Formula, Space group, Functional, Result
RuOsTe2S2, "Pc, monoclinic", DFT-HSE06, calculated E_g 0.71 eV
phosphonium bromide, "P4/nmm, tetragonal", r2SCAN+rVV10, B_0 21 GPa
skutterudite LaRu4P12, -, "r2SCAN, from the Fermi surface", ⟨ω_p⟩ 1.55 eV
AgCuB2Se4, "P222_1, orthorhombic", DFT-r2SCAN, B_0 88 GPa